First-principles data

## Pd3AgCu2 (space group P4/mmm, no. 123), neutral silver vacancy (V(Ag)), 24-atom host supercell
optB86b-vdW results
remark: doubtful
density of states within about 0.4 eV of the Fermi level: 1.213 states/eV per atom

## BaHAt (space group P4/nmm), (100) surface, 9.4 Å film
mBEEF results
remark: doubtful: it includes the strain energy of another functional's geometry
surface energy: 0.30 J/m²

## MoNi2Cu (space group P4/mmm, no. 123)
DFT-r2SCAN results
formation energy: 0.03 eV per atom

## W2RuPt(100) slab (space group I4/mmm, no. 139), 7.8 Å slab
DFT-r2SCAN results
surface energy: 3.42 J/m²

## TiTaMoRu (space group F-43m, no. 216)
DFT-HSE06 results
density of states within about 0.4 eV of the Fermi level: 0.599 states/eV per atom

## antiferroelectric NaCN (space group Pmmn, no. 59)
DFT-r2SCAN results
calculated band gap: 5.64 eV

## 6R-TaSe2 (space group R3m), Au substituting for Ta (site 1 of 2), 1 in 8
HSE12 results
density of states within about 0.4 eV of the Fermi level: 0.367 states/eV per atom

## BaFeS2O8 (space group P-3, no. 147)
revPBE0 results
remark: doubtful
calculated widest gap near the Fermi level: 4.812 eV

## θ-CuGa2(001) slab, 5.8 Å slab
DFT-r2SCAN results
work function: 4.54 eV

## CaSn2 (space group R-3m, no. 166), indium at the tin position (In(Sn)) (6-fold site), 6.25% In-doped
rMS-RPBEl results
density of states within about 0.4 eV of the Fermi level: 0.143 states/eV per atom

## Mg4IrPdIn2(11-20) slab (space group P-6m2, no. 187), 6.9 Å slab
DFT (LDA) results
work function: 3.94 eV

## Sb2AsS2 (space group C2/m, no. 12), zinc at the sulfur position (Zn(S)) (3-fold site), 25% Zn-doped
MS-B86bl results
calculated widest gap near the Fermi level: 0.268 eV
calculated gap between filled and empty levels: 0.268 eV